The (100) surface of Zn2Mn2GaRhO8 (space group P43212) was studied in r²SCAN (remark: on (100), next to O and Rh), where its kinetic barrier to dissociation of surface-bound H₂ with the r2SCAN meta-GGA equals 0.53 eV. Hf4Sn2N3 (space group P-6m2) was studied in r²SCAN, where its density equals 11.76 g/cm³, its energy above the convex hull of competing phases equals 140 meV per atom, its atomization energy per atom equals 6.38 eV per atom and its electronic DOS g(E_F) equals 0.26 per eV per atom.